Simulation summary

When an O atom (in a molecule with no bond to the surface; bonded to C; accepting an H bond from O) of intact adsorbed EtCOOH on amorphous SiO2 bearing 4.1 OH groups per square nanometer (areal coverage of 0.69 per square nanometer) is calculated with r2SCAN+rVV10 (remark: one small patch, and a learned potential made the glass; the surface is metastable, as it has a lower form), the bond length O-C is 1.22 Å, the hydrogen-bond length from H to its acceptor (accepted from O) is 1.72 Å and the height above the adsorbate-free surface's top heavy atom is -0.5 Å.
We ran r2SCAN+rVV10 on an O atom (in C2F3O2; bonded to C, and to Al of the surface) of reacted CF3COOH (split into C2F3O2 (on Al) and H (on O)) on bare α-Al2O3(0001) (coverage 0.73 per nm²) (remark: other products may be lower) and found that its bond length O-C is 1.28 Å, its bond length O-Al (to the surface) is 1.84 Å and its height above the adsorbate-free surface's top heavy atom is 2.2 Å.
We ran r2SCAN+rVV10 on an O atom (bonded to C, and to Ru of the surface; one of 3 alike) of intact adsorbed tricarbonyl(1,3-cyclohexadiene)ruthenium on pristine Ru(0001) (areal coverage of 0.99 per square nanometer) (remark: at best metastable, as a reacted form is lower) and found that its bond length O-C is 1.25 Å, its bond length O-Ru (to the surface) is 2.14 Å and its height above the adsorbate-free surface's top heavy atom is 2.1 Å.
When an O atom (in C6H15O3Si; bonded to C and Si; one of 2 alike) of reacted Si(OEt)4 (split into C6H15O3Si (on Mo and O) and C2H5O (on Mo)) on Mo(110) slab with a p(2×1) array of O adatoms in threefold-coordinated hollows (½ monolayer) (areal coverage of 0.89 per square nanometer) is calculated with r2SCAN+rVV10 (remark: other products may be lower), the bond length O-C is 1.43 Å, the bond length O-Si is 1.61 Å and the height above the adsorbate-free surface's top heavy atom is 2.9 Å.
When an O atom (bonded to C and Ni; one of 4 alike) of gaseous bis(acetylacetonato)nickel (Ni(acac)2) (molecule in isolation) is calculated with r2SCAN+rVV10, the bond length O-C is 1.27 Å and the bond length O-Ni is 1.83 Å.
We ran r²SCAN on O on C's site next to interstitial O in 4H-SiC (P63mc) (4H polytype, charge +2, Cs symmetry) and found that its bond length O-C (at the defect) is 1.456 Å, its mean distance from O to 3 Si neighbours (for the defect's O nearest to Si) is 1.814 Å and its net spin moment is 0 μB.
When an O atom (bonded to C and Hf; accepting an H bond from N; one of 4 alike) of intact adsorbed Hf(OMe)4 on β-Si3N4 (0001) with surface densities of 6.0 nm⁻² for NH2 and 6.0 nm⁻² for NH (areal coverage of 0.67 per square nanometer) is calculated with r2SCAN+rVV10, the bond length O-C is 1.41 Å, the bond length O-Hf is 2.00 Å, the hydrogen-bond length from H to its acceptor (accepted from N) is 2.00 Å and the height above the adsorbate-free surface's top heavy atom is 1.7 Å.
When an O atom (in C2H5O; bonded to C, and to Al of the surface) of reacted EtOH (split into C2H5O (on Al) and H (on N)) on bare AlN(10-10) (coverage 1.08 per nm²) is calculated with r2SCAN+rVV10 (remark: other products may be lower), the bond length O-C is 1.40 Å, the bond length O-Al (to the surface) is 1.72 Å and the height above the adsorbate-free surface's top heavy atom is 1.8 Å.